DFT results

r2SCAN predicts that Y2FeSn2 (C2/m) has a magnetic moment of 0.00 μB per atom. r2SCAN+rVV10 gives CrTe5 (P2/m, monoclinic) a magnetic moment of 0.00 μB per atom. r2SCAN predicts that Fe8LaSi5 (I4/mcm, tetragonal) has a magnetic moment of 1.33 μB per atom. r2SCAN+U predicts that Pu3NiRb2O12 (P-1, triclinic) has a magnetic moment of 0.33 μB per atom. r2SCAN predicts that MnCeSi (P4/nmm, tetragonal) has a magnetic moment of 0.00 μB per atom. r2SCAN gives YHfFe10 (Pmmm) a magnetic moment of 1.96 μB per atom. r2SCAN predicts that CoFe3V12 (Pmmm, orthorhombic) has a magnetic moment of 0.00 μB per atom. r2SCAN gives RuSnBa2O6 (Fm-3m, cubic) a magnetic moment of 0.00 μB per atom.